Computed values

Calculations on Sr substituting for La in La2ScPd4Sb3 (space group C222) (1 in 6) with DFT-PBEsol yield a density of states within about 0.4 eV of the Fermi level of 0.530 states/eV per atom.
Calculations on a neutral Ga-on-Bi antisite (GaBi) in Ca$_2$GaBi$_4$ (space group I4/mmm) (periodic cell with 28 atoms) with DFT-PBEsol yield a density of states within about 0.4 eV of the Fermi level of 0.445 states/eV per atom.
With DFT (r2SCAN), we obtain for a neutral Pd-site vacancy (VPd) (next to 4 Co, 4 Fe and 4 Pd) in Fe$_2$Co$_3$Pd$_3$ (space group P$\bar{4}$m2) (periodic cell with 32 atoms) a density of states within about 0.4 eV of the Fermi level of 0.665 states/eV per atom, a spin polarisation near the Fermi level of -61.38 %, a net spin moment of the cell of 50.91 μB and a largest spin moment on one atom of 3.368 μB.
Calculations on F substituting for N (next to 6 Mo) in NbMo2CrN4 (space group P3m1) (1 in 16) with DFT (LDA) yield a density of states within about 0.4 eV of the Fermi level of 0.569 states/eV per atom.
Calculations on Sr2Pd3CuZn4 (space group P-4m2) with vdW-DF-cx yield a density of states within about 0.4 eV of the Fermi level of 0.365 states/eV per atom.
With HSE12s, we obtain for C substituting for N (site 6 of 6) in HfZr4TiN6 (space group P4mm) (1 in 24) a density of states within about 0.4 eV of the Fermi level of 0.293 states/eV per atom.
With BEEF-vdW, we obtain for VMnS4 (space group P-1) a density of states within about 0.4 eV of the Fermi level of 0.490 states/eV per atom, a spin polarisation near the Fermi level of 45.95 % and a largest spin moment on one atom of 3.000 μB.
With SCAN, we obtain for Au substituting for Ag in Hf3Mn2Ag (space group P4/mmm) (1 in 4) a density of states within about 0.4 eV of the Fermi level of 0.594 states/eV per atom.
Calculations on Ge$_{10}$Si$_3$C$_3$ (space group P3m1) with GFN1-xTB (tight binding) yield a density of states within about 0.4 eV of the Fermi level of 0.164 states/eV per atom.
With HSEsol, we obtain for YWC$_2$ (space group Pnma) a density of states within about 0.4 eV of the Fermi level of 0.246 states/eV per atom.
With hybrid DFT (HSE06), we obtain for AlGa (space group R$\bar{3}$m) (biaxially strained by -1.5% in the (0001) plane ({111} in cubic notation)) (remark: doubtful) a density of states within about 0.4 eV of the Fermi level of 0.330 states/eV per atom.
Calculations on a neutral native As interstitial (As$_{i}$) in In$_4$GaAsSb$_4$ (space group R3m) (periodic cell with 30 atoms) with DFT (LDA) (remark: doubtful: a missing or small moment may come from starting with too little spin, or none) yield a density of states within about 0.4 eV of the Fermi level of 0.149 states/eV per atom.
With HISS+SOC, we obtain for Ru3WNi2Cu2Al8 (space group Fmmm) a density of states within about 0.4 eV of the Fermi level of 0.285 states/eV per atom.
With DFT-PBEsol, we obtain for a neutral Ru-on-Al antisite (RuAl) (site 1 of 3) in Ru$_4$FeAl$_5$ (space group P4/mmm) (periodic cell with 40 atoms) a density of states within about 0.4 eV of the Fermi level of 0.817 states/eV per atom, a spin polarisation near the Fermi level of -17.54 %, a net spin moment of the cell of 5.097 μB and a largest spin moment on one atom of 0.975 μB.
Calculations on Mg$_2$Ir$_3$Zn$_6$ (space group C2/m) with r2SCAN+SOC yield a density of states within about 0.4 eV of the Fermi level of 0.379 states/eV per atom.
Calculations on Cl substituting for O (5-fold site) in Ba2YZrO6 (space group C2/m) (1 in 18) with HISS yield a density of states within about 0.4 eV of the Fermi level of 0.532 states/eV per atom.